Simulation summary

1. Mo2 S2 Se1 Te1 (R3m): DFT-HSE06 computed width of the largest electronic gap close to E$_F$ 0.879 eV, computed gap between the highest occupied and lowest unoccupied levels 0.879 eV
2. Ga5Al3P3As5 (P3m1), neutral Ga-on-Al antisite (next to 3 As and 1 P), 48-atom cell: DD-r²SCANH computed width of the largest electronic gap close to E$_F$ 1.880 eV, computed gap between the highest occupied and lowest unoccupied levels 1.880 eV
3. In2GaP3 (P-4m2), neutral Ga vacancy, 24-atom cell: r²SCAN+D4 (remark: doubtful: the moment doesn't fit the electron count, so bands are partly filled on this k-mesh) computed width of the largest electronic gap close to E$_F$ 0.695 eV, computed gap between the highest occupied and lowest unoccupied levels 0.000 eV
4. Ge1 K1 Rb1 Zn1 (Amm2): MN15 computed width of the largest electronic gap close to E$_F$ 1.846 eV, computed gap between the highest occupied and lowest unoccupied levels 1.846 eV